{"formula": "Cd1 Mg2 S2 Se1", "sg": "Cmc21", "case": "nitrogen-for-sulfur substitution (N_S)", "xc": "r2SCAN+rVV10, against HSE06's band edges", "donor ionization energy [eV]": 2.83, "acceptor charge transition level referenced to the VBM [eV]": 0.87, "deepest defect level measured from the nearest band edge [eV]": 0.87}
{"formula": "Ag2S3", "sg": "Fdd2", "case": "As on S's site", "xc": "r2SCAN+rVV10, against HSE06's band edges", "donor ionization energy [eV]": 1.56, "acceptor charge transition level referenced to the VBM [eV]": 0.52, "deepest defect level measured from the nearest band edge [eV]": 0.52, "defect luminescence band maximum [eV]": 1.04, "classical capture barrier [eV]": 1.70}
{"formula": "Ge4 Se9", "sg": "Pca21", "case": "yttrium-for-germanium substitution (Y_Ge)", "xc": "r2SCAN+rVV10, against HSE06's band edges", "donor ionization energy [eV]": 1.81, "acceptor charge transition level referenced to the VBM [eV]": 0.79, "deepest defect level measured from the nearest band edge [eV]": 0.79, "defect luminescence band maximum [eV]": 1.31, "classical capture barrier [eV]": 2.44}
{"formula": "iridarsenite (IrAs2)", "sg": "P21/c", "case": "interstitial H", "xc": "r2SCAN, against HSE06's band edges", "donor ionization energy [eV]": 0.09, "deepest defect level measured from the nearest band edge [eV]": 0.09, "acceptor charge transition level referenced to the VBM [eV]": 1.26, "H⁺ interstitial formation energy at the valence band edge [eV]": 1.10}
{"formula": "S2 Te1", "sg": "R-3m", "case": "sodium interstitial defect (Na_i)", "xc": "a hydrogen-like model (on r2SCAN+rVV10's band mass)", "remark": "a hydrogen-like estimate", "donor ionization energy [eV]": 0.00, "deepest defect level measured from the nearest band edge [eV]": 0.00}
{"formula": "ordered Mg0.25Zn0.75Se", "sg": "P-43m", "case": "bismuth-for-selenium substitution (Bi_Se)", "xc": "r2SCAN, against HSE06's band edges", "donor ionization energy [eV]": 1.79, "acceptor charge transition level referenced to the VBM [eV]": 1.57, "deepest defect level measured from the nearest band edge [eV]": 1.07}
{"formula": "O3 W1", "sg": "P21/c", "case": "potassium interstitial defect (K_i)", "xc": "a hydrogen-like model (on r2SCAN's band mass)", "remark": "a hydrogen-like estimate", "donor ionization energy [eV]": 0.02, "deepest defect level measured from the nearest band edge [eV]": 0.02}
{"formula": "pyrochlore Cd2Ta2O7", "case": "silicon interstitial defect (Si_i)", "xc": "a hydrogen-like model (on r2SCAN's band mass)", "remark": "a hydrogen-like estimate", "donor ionization energy [eV]": 0.00}
{"formula": "Al1 Cu1 Hg2 Se4", "sg": "I-4", "case": "zinc interstitial defect (Zn_i)", "xc": "a hydrogen-like model (on r2SCAN's band mass)", "remark": "a hydrogen-like estimate", "donor ionization energy [eV]": 0.00, "deepest defect level measured from the nearest band edge [eV]": 0.01}
{"formula": "ordered Mg0.25Hg0.75Se", "sg": "P-43m", "case": "gold interstitial defect (Au_i)", "xc": "a hydrogen-like model (on r2SCAN+rVV10's band mass)", "remark": "a hydrogen-like estimate", "donor ionization energy [eV]": 0.00, "deepest defect level measured from the nearest band edge [eV]": 0.00}
{"formula": "Ba5 Ge2 N6", "sg": "P212121", "case": "potassium-for-barium substitution (K_Ba)", "xc": "r2SCAN, against HSE06's band edges", "donor ionization energy [eV]": 1.98, "deepest defect level measured from the nearest band edge [eV]": 0.62, "depth of the impurity acceptor level above the top of the valence band [eV]": 0.62}
{"formula": "AgHg2AlSe4", "sg": "I-42m", "case": "interstitial Zn", "xc": "a hydrogen-like model (on r2SCAN+rVV10's band mass)", "remark": "a hydrogen-like estimate", "donor ionization energy [eV]": 0.00, "deepest defect level measured from the nearest band edge [eV]": 0.02}
{"formula": "Ge2SeS", "sg": "Pmc21", "case": "Sb on Se's site", "xc": "r2SCAN+rVV10, against HSE06's band edges", "donor ionization energy [eV]": 1.34, "acceptor charge transition level referenced to the VBM [eV]": 0.21, "deepest defect level measured from the nearest band edge [eV]": 0.21}
{"formula": "Ag2 Cd1 S1 Se3 Sn1", "sg": "Cm", "case": "copper interstitial defect (Cu_i)", "xc": "a hydrogen-like model (on r2SCAN+rVV10's band mass)", "remark": "a hydrogen-like estimate", "donor ionization energy [eV]": 0.01, "deepest defect level measured from the nearest band edge [eV]": 0.01}
{"formula": "Mg3HgS4", "sg": "P-43m", "case": "interstitial O", "xc": "r2SCAN, against HSE06's band edges", "donor ionization energy [eV]": 2.38, "acceptor charge transition level referenced to the VBM [eV]": 2.26, "deepest defect level measured from the nearest band edge [eV]": 0.71}
{"formula": "ZnIn4P4S", "sg": "R3m", "case": "interstitial Cl", "xc": "r2SCAN, against HSE06's band edges", "donor ionization energy [eV]": 1.17, "acceptor charge transition level referenced to the VBM [eV]": 0.17, "deepest defect level measured from the nearest band edge [eV]": 0.17}
{"formula": "chalcopyrite BeSnP2", "case": "copper interstitial defect (Cu_i)", "xc": "a hydrogen-like model (on r2SCAN's band mass)", "remark": "a hydrogen-like estimate", "donor ionization energy [eV]": 0.04, "deepest defect level measured from the nearest band edge [eV]": 0.04}
{"formula": "Sb3 Se6 Y1", "sg": "P21/m", "case": "selenium interstitial (Se_i)", "xc": "r2SCAN+rVV10, against HSE06's band edges", "donor ionization energy [eV]": 0.82, "acceptor charge transition level referenced to the VBM [eV]": 0.44, "deepest defect level measured from the nearest band edge [eV]": 0.44}
{"formula": "calcium ferrite-type CaAl2O4", "sg": "Pnma", "case": "calcium interstitial (Ca_i)", "xc": "r2SCAN, against HSE06's band edges", "donor ionization energy [eV]": 0.99, "deepest defect level measured from the nearest band edge [eV]": 1.72}
{"formula": "Nb9VO25", "sg": "I-4", "case": "Ru on V's site", "xc": "r2SCAN, against HSE06's band edges", "donor ionization energy [eV]": 1.11, "acceptor charge transition level referenced to the VBM [eV]": 2.40}
{"formula": "BiIn3S4", "sg": "Cc", "case": "interstitial As", "xc": "a hydrogen-like model (on r2SCAN+rVV10's band mass)", "remark": "a hydrogen-like estimate", "donor ionization energy [eV]": 0.01, "deepest defect level measured from the nearest band edge [eV]": 0.01}
{"formula": "α-PbO2-type SnO2", "sg": "Pbcn", "case": "Rh on Sn's site", "xc": "r2SCAN, against HSE06's band edges", "donor ionization energy [eV]": 1.48, "acceptor charge transition level referenced to the VBM [eV]": 2.75, "deepest defect level measured from the nearest band edge [eV]": 1.48}
{"formula": "AlF3", "sg": "Cmcm", "case": "interstitial Si", "xc": "r2SCAN, against HSE06's band edges", "donor ionization energy [eV]": 3.81, "acceptor charge transition level referenced to the VBM [eV]": 8.71, "deepest defect level measured from the nearest band edge [eV]": 4.89}
{"formula": "As1 Be2 P3 Sn2", "sg": "C2", "case": "hydrogen interstitial defect (H_i)", "xc": "r2SCAN, against HSE06's band edges", "donor ionization energy [eV]": 0.44, "deepest defect level measured from the nearest band edge [eV]": 0.44, "acceptor charge transition level referenced to the VBM [eV]": 1.04, "H⁺ interstitial formation energy at the valence band edge [eV]": 1.05}
{"formula": "As1 Mg1 P1 Sn1", "sg": "I212121", "case": "chlorine interstitial defect (Cl_i)", "xc": "r2SCAN+rVV10, against HSE06's band edges", "donor ionization energy [eV]": 0.79, "acceptor charge transition level referenced to the VBM [eV]": 0.92, "deepest defect level measured from the nearest band edge [eV]": 0.79}
{"formula": "Al1 Cd1 Cu1 S3", "sg": "Cm", "case": "bismuth-for-sulfur substitution (Bi_S)", "xc": "r2SCAN, against HSE06's band edges", "donor ionization energy [eV]": 1.54, "acceptor charge transition level referenced to the VBM [eV]": 1.12, "deepest defect level measured from the nearest band edge [eV]": 0.80, "defect luminescence band maximum [eV]": 0.87, "classical capture barrier [eV]": 0.73}
{"formula": "C1 N2 Zn1", "sg": "I-42d", "case": "magnesium interstitial defect (Mg_i)", "xc": "r2SCAN, against HSE06's band edges", "donor ionization energy [eV]": 1.66, "deepest defect level measured from the nearest band edge [eV]": 1.66}
{"formula": "O3 Si1 Sr1", "sg": "Pm-3m", "case": "nitrogen-for-oxygen substitution (N_O)", "xc": "r2SCAN, against HSE06's band edges", "donor ionization energy [eV]": 3.39, "energy depth of the deepest N-related level [eV]": 2.14, "acceptor charge transition level referenced to the VBM [eV]": 2.14}
{"formula": "ordered Sb2Se2.625S0.375", "sg": "P-1", "case": "phosphorus-for-sulfur substitution (P_S)", "xc": "r2SCAN+rVV10, against HSE06's band edges", "donor ionization energy [eV]": 1.05, "acceptor charge transition level referenced to the VBM [eV]": 0.42, "deepest defect level measured from the nearest band edge [eV]": 0.42}
{"formula": "Ag2 Al2 S3 Se1", "sg": "C2", "case": "zinc-for-aluminum substitution (Zn_Al)", "xc": "r2SCAN, against HSE06's band edges", "donor ionization energy [eV]": 2.63, "acceptor charge transition level referenced to the VBM [eV]": 0.28, "deepest defect level measured from the nearest band edge [eV]": 0.28}
{"formula": "As2 Ba1", "sg": "Pc", "case": "hydrogen interstitial defect (H_i)", "xc": "r2SCAN, against HSE06's band edges", "donor ionization energy [eV]": 0.21, "deepest defect level measured from the nearest band edge [eV]": 0.21, "acceptor charge transition level referenced to the VBM [eV]": 0.67, "H⁺ interstitial formation energy at the valence band edge [eV]": 0.74}
{"formula": "Ag2 Ga2 S3 Se1", "sg": "C2", "case": "vanadium-for-gallium substitution", "xc": "r2SCAN, against HSE06's band edges", "donor ionization energy [eV]": 1.41, "deepest defect level measured from the nearest band edge [eV]": 0.62}